DFT results

half-Heusler TbNiSb by PET-OMat-S (machine-learned potential) => bulk modulus K 95 GPa
ordered Ta₀.₅Nb₀.₅As (#44) by DFT (PBEsol) => bulk modulus K 184 GPa